First-principles data

Within DFT (PBEsol), a superlattice built from repeated rutile TiO2/GeO2 (110) bilayers (1 and 3 cation planes in turn, stress-free, space group Pmm2, the ideal rutile cell's axes a ≤ b) (remark: not checked against measurements; functionals disagree on whether it's polar; undoped rutile TiO2 comes out much too soft) is found to have an average polar shift of Ti in the a direction of 0.000 Å, a mean polar displacement Δ_Ti along b of 0.000 Å and an average Ti polar off-centering along c of 0.035 Å.
a (111) superlattice of perovskite SrTiO3 and CaHfO3 (3 and 1 cation planes in turn, stress-free, space group R3, pseudocubic axes a ≤ b ≤ c) was studied in r2SCAN+rVV10 (remark: not checked against measurements; omits the quantum motion that keeps real SrTiO3 non-polar), where its average polar shift of Ti in the a direction equals 0.055 Å, its mean polar displacement Δ_Ti along b equals 0.055 Å and its average Ti polar off-centering along c equals 0.055 Å.
rutile-phase TiO2 containing 2 Sc in place of Ti and 1 vacant O site per 8 formula units (lowest arrangement found, (110) film clamped to the lattice of IrO2, space group Imm2, the ideal rutile cell's axes a ≤ b) was studied in DFT (LDA) (remark: not checked against measurements; for one orientation of the dopants; undoped rutile TiO2 comes out much too soft; includes local shifts around the defects), where its average polar shift of Ti in the a direction equals 0.061 Å, its mean polar displacement Δ_Ti along b equals 0.061 Å, its average Ti polar off-centering along c equals 0.000 Å and its polarization estimated from nominal ionic charges equals 10.1 μC/cm².
BaTiO3 (perovskite, 8 f.u. cell, 6 Sn in place of Ti) (one special quasirandom structure relaxed to zero stress, space group P4mm, pseudocubic a ≤ b ≤ c) was studied in DFT (PBEsol) (remark: not checked against measurements; includes local shifts around the defects), where its average polar shift of Ti in the a direction equals 0.000 Å, its mean polar displacement Δ_Ti along b equals 0.000 Å, its average Ti polar off-centering along c equals 0.153 Å and its polarization estimated from nominal ionic charges equals 6.5 μC/cm².
Within DFT (LDA), perovskite SrTiO3 with 3 Ba for Sr in 4 formula units (lowest arrangement found, (001) film at 0% biaxial strain, space group Pm, pseudocubic axes a ≤ b) (remark: not checked against measurements; for one orientation of the dopants; omits the quantum motion that keeps real SrTiO3 non-polar; includes local shifts around the defects) is found to have an average polar shift of Ti in the a direction of 0.064 Å, a mean polar displacement Δ_Ti along b of 0.064 Å and an average Ti polar off-centering along c of 0.060 Å.
rutile TiO2 with 1 Al for Ti and 1 interstitial H in 8 formula units (lowest arrangement found, (101) film clamped to the lattice of IrO2, space group P1, the ideal rutile cell's axes) was studied in DFT (PBEsol) (remark: not checked against measurements; for one orientation of the dopants; undoped rutile TiO2 comes out much too soft; includes local shifts around the defects), where its average polar shift of Ti in the a direction equals 0.005 Å, its mean polar displacement Δ_Ti along b equals 0.030 Å and its average Ti polar off-centering along c equals 0.050 Å.
Within DFT (LDA), SrTiO3 (perovskite, 4 f.u. cell, 1 Zn in place of Sr) (stress-free, space group Pm, pseudocubic axes a ≤ b ≤ c) (remark: not checked against measurements; omits the quantum motion that keeps real SrTiO3 non-polar; includes local shifts around the defects) is found to have an average polar shift of Ti in the a direction of 0.063 Å, a mean polar displacement Δ_Ti along b of 0.000 Å and an average Ti polar off-centering along c of 0.178 Å.
perovskite SrTiO3 with 1 In for Ti and 1 interstitial H in 4 formula units (lowest arrangement found, stress-free, space group P1, pseudocubic axes a ≤ b ≤ c) was studied in DFT (LDA) (remark: not checked against measurements; omits the quantum motion that keeps real SrTiO3 non-polar; includes local shifts around the defects), where its average polar shift of Ti in the a direction equals 0.006 Å, its mean polar displacement Δ_Ti along b equals 0.031 Å and its average Ti polar off-centering along c equals 0.103 Å.
a (111)-oriented SrTiO3/CaHfO3 perovskite superlattice (2 and 2 cation planes in turn, stress-free, space group R3, pseudocubic axes a ≤ b ≤ c) was studied in DFT (LDA) (remark: not checked against measurements; omits the quantum motion that keeps real SrTiO3 non-polar), where its average polar shift of Ti in the a direction equals 0.091 Å, its mean polar displacement Δ_Ti along b equals 0.091 Å and its average Ti polar off-centering along c equals 0.091 Å.
Within DFT (LDA), r-TiO2 (rutile phase) ((110) film clamped to the lattice of SnO2, space group Ima2, the ideal rutile cell's axes a ≤ b) (remark: not checked against measurements; undoped rutile TiO2 comes out much too soft) is found to have an average polar shift of Ti in the a direction of 0.000 Å, a mean polar displacement Δ_Ti along b of 0.000 Å and an average Ti polar off-centering along c of 0.297 Å.
a perovskite SrTiO3 supercell of 8 formula units with 1 Ti replaced by In and another 1 by Ta (most stable configuration found, fully relaxed, P1 symmetry, pseudocubic a ≤ b ≤ c) was studied in DFT (PBEsol) (remark: not checked against measurements; functionals give different space groups; omits the quantum motion that keeps real SrTiO3 non-polar; includes local shifts around the defects), where its average polar shift of Ti in the a direction equals 0.031 Å, its mean polar displacement Δ_Ti along b equals 0.038 Å and its average Ti polar off-centering along c equals 0.110 Å.
Within DFT (LDA), perovskite SrTiO3 with 1 Zr for Ti in 4 formula units ((001) film clamped to the lattice of SrRuO3, space group P1, pseudocubic axes a ≤ b) (remark: not checked against measurements; functionals give different space groups; for one orientation of the dopants; omits the quantum motion that keeps real SrTiO3 non-polar; includes local shifts around the defects) is found to have an average polar shift of Ti in the a direction of 0.001 Å, a mean polar displacement Δ_Ti along b of 0.002 Å and an average Ti polar off-centering along c of 0.082 Å.